DFT results

Q: What does r²SCAN give for Sc5Fe2Te2 in Cmcm?
A: The electrons per atom (filled shells, Sc 3d) is 1.9, the band centre from the Fermi level (filled shells, Sc 3d) is -1.69 eV, the electrons per atom (filled shells, Fe 3d) is 6.9, the band centre from the Fermi level (filled shells, Fe 3d) is -2.15 eV, the electrons per atom (filled shells, Te 5s) is 1.7 and the band centre from the Fermi level (filled shells, Te 5s) is -12.38 eV.

Task: estimate the r2SCAN+rVV10 result for LaCuTe₂ in P-42₁m.
Answer: electrons per atom (filled shells, Cu 3d) 9.9, band centre from the valence band top (filled shells, Cu 3d) -1.67 eV, electrons per atom (filled shells, La 5d) 1.9, electrons per atom (filled shells, La 4f) 0.2, band centre from the valence band top (filled shells, La 4f) -1.29 eV and electrons per atom (filled shells, Te 5s) 1.7

Q: What does r²SCAN give for La₅InAl₅ in P-6m2?
A: The electrons per atom (filled shells, La 5d) is 2.2, the band centre from the Fermi level (filled shells, La 5d) is -1.62 eV, the electrons per atom (filled shells, La 4f) is 0.1, the band centre from the Fermi level (filled shells, La 4f) is -1.02 eV, the electrons per atom (filled shells, In 5s) is 1.2 and the band centre from the Fermi level (filled shells, In 5s) is -5.08 eV.

Q: What does r²SCAN give for Ta₃VCr₇Al in P3m1?
A: The electrons per atom (filled shells, Ta 5d) is 4.0, the band centre from the Fermi level (filled shells, Ta 5d) is -2.22 eV, the electrons per atom (filled shells, V 3d) is 3.9, the band centre from the Fermi level (filled shells, V 3d) is -1.59 eV, the electrons per atom (filled shells, Cr 3d) is 5.2 and the band centre from the Fermi level (filled shells, Cr 3d) is -1.91 eV.